orthorhombic LaYCu4 [Immm] by DFT-r2SCAN => electrons per atom (filled shells, Cu 3d) 9.7, band centre from the Fermi level (filled shells, Cu 3d) -3.23 eV
fluorite thoria by DFT-r2SCAN => electrons per atom (filled shells, Th 6d) 1.3, band centre from the valence band top (filled shells, Th 6d) -2.48 eV, electrons per atom (filled shells, Th 5f) 0.6, band centre from the valence band top (filled shells, Th 5f) -1.19 eV, electrons per atom (filled shells, O 2p) 4.7, band centre from the valence band top (filled shells, O 2p) -1.57 eV
cubic In3CrF6 [Fm-3m] by r2SCAN+U => electrons per atom (filled shells, In 5s) 1.8, band centre from the valence band top (filled shells, In 5s) -2.58 eV, electrons per atom (filled shells, In 5p) 0.5, band centre from the valence band top (filled shells, In 5p) -4.67 eV, electrons per atom (filled shells, Cr 3d) 3.9, band centre from the valence band top (filled shells, Cr 3d) -3.05 eV
rhombohedral CaLaMg17 [R3m] by DFT-r2SCAN => electrons per atom (filled shells, La 5d) 3.1, band centre from the Fermi level (filled shells, La 5d) -1.16 eV, electrons per atom (filled shells, La 4f) 0.1, band centre from the Fermi level (filled shells, La 4f) -0.81 eV
tetragonal Ta3NbMn2 [P4/mmm] by DFT-r2SCAN => electrons per atom (filled shells, Ta 5d) 4.0, band centre from the Fermi level (filled shells, Ta 5d) -2.53 eV, electrons per atom (filled shells, Nb 4d) 4.3, band centre from the Fermi level (filled shells, Nb 4d) -2.09 eV, electrons per atom (filled shells, Mn 3d) 5.9, band centre from the Fermi level (filled shells, Mn 3d) -1.89 eV
monoclinic CsRbSiTeSeS [C2/m] by r2SCAN+rVV10 => electrons per atom (filled shells, Cs 5p) 6.0, band centre from the valence band top (filled shells, Cs 5p) -8.16 eV, electrons per atom (filled shells, Rb 4p) 6.0, band centre from the valence band top (filled shells, Rb 4p) -10.74 eV, electrons per atom (filled shells, Si 3p) 2.3, electrons per atom (filled shells, Te 5s) 1.8
orthorhombic Eu2SnO4 [Pbam] by DFT-r2SCAN => electrons per atom (filled shells, Eu 5d) 0.9, band centre from the Fermi level (filled shells, Eu 5d) -5.35 eV, electrons per atom (filled shells, Eu 4f) 6.8, band centre from the Fermi level (filled shells, Eu 4f) -0.24 eV, electrons per atom (filled shells, Sn 5s) 0.7, band centre from the Fermi level (filled shells, Sn 5s) -9.18 eV
tetragonal Ba2Au4ZnGe3 [P-4m2] by DFT-r2SCAN => electrons per atom (filled shells, Ge 4s) 1.7, band centre from the Fermi level (filled shells, Ge 4s) -8.41 eV, electrons per atom (filled shells, Ge 4p) 3.4, band centre from the Fermi level (filled shells, Ge 4p) -2.94 eV
tetragonal SrZn2Ga6 [P4/mmm] by DFT-r2SCAN => electrons per atom (filled shells, Zn 3d) 10, band centre from the Fermi level (filled shells, Zn 3d) -7.74 eV, electrons per atom (filled shells, Ga 4s) 1.3, band centre from the Fermi level (filled shells, Ga 4s) -5.67 eV, electrons per atom (filled shells, Ga 4p) 2.2, band centre from the Fermi level (filled shells, Ga 4p) -3.92 eV
tetragonal Cd2SnSiAs4 [I-4] by r2SCAN+rVV10 => electrons per atom (filled shells, As 4s) 1.7, band centre from the valence band top (filled shells, As 4s) -10.77 eV, electrons per atom (filled shells, As 4p) 4.0, band centre from the valence band top (filled shells, As 4p) -2.63 eV
monoclinic CsAgMn2Cl6 [C2/c] by r2SCAN+U+rVV10 => electrons per atom (filled shells, Cl 3p) 5.7, band centre from the valence band top (filled shells, Cl 3p) -2.66 eV
orthorhombic TaVGe [Pnma] by DFT-r2SCAN => electrons per atom (filled shells, Ge 4p) 3.1, band centre from the Fermi level (filled shells, Ge 4p) -4.10 eV
Y2Ni4RhGe3 [P-4m2] by DFT-r2SCAN => electrons per atom (filled shells, Ge 4s) 1.4, band centre from the Fermi level (filled shells, Ge 4s) -9.41 eV, electrons per atom (filled shells, Ge 4p) 3.1, band centre from the Fermi level (filled shells, Ge 4p) -3.64 eV
Hf6MoIr5 [Cmmm] by DFT-r2SCAN => electrons per atom (filled shells, Hf 5d) 2.9, band centre from the Fermi level (filled shells, Hf 5d) -3.51 eV, electrons per atom (filled shells, Mo 4d) 5.6, band centre from the Fermi level (filled shells, Mo 4d) -2.05 eV, electrons per atom (filled shells, Ir 5d) 7.9, band centre from the Fermi level (filled shells, Ir 5d) -3.73 eV
orthorhombic Ag2Au5Sb [Cmmm] by DFT-r2SCAN => electrons per atom (filled shells, Sb 5p) 3.5, band centre from the Fermi level (filled shells, Sb 5p) -4.05 eV
C6H9NO6 [Cc] by r2SCAN+rVV10 => electrons per atom (filled shells, C 2p) 2.4, band centre from the valence band top (filled shells, C 2p) -5.20 eV, electrons per atom (filled shells, H 1s) 0.6, band centre from the valence band top (filled shells, H 1s) -5.64 eV, electrons per atom (filled shells, O 2p) 4.7, band centre from the valence band top (filled shells, O 2p) -2.90 eV